Hf3Fe2In in #123; MS-B86bl; electronic DOS in a window of about ±0.4 eV centered on the Fermi energy 0.505 states/eV per atom